Calculated properties

AgBa2O2Cl [R-3m]; r²SCAN+rVV10 shifted to the HSE06 gap; photon energy at which the direct absorption coefficient reaches 1 μm⁻¹ 4.13 eV; theoretical onset–gap separation (E_onset − E_gap) 0.10 eV; photon energy at which the direct absorption coefficient reaches 10 μm⁻¹ 4.25 eV; linear absorption coefficient (direct transitions, 589 nm) 0.00 per μm; photovoltaic efficiency limit of a 0.5 μm film from direct optical transitions 0.0 %
AlLiPo2 [I-42d]; r²SCAN+SOC; spin splitting of the valence band 6 meV; valence-band spin-splitting constant 0.30 eV Å; conduction-band spin splitting Δ_c 1 meV; k-linear conduction-band spin-splitting coefficient 0.11 eV Å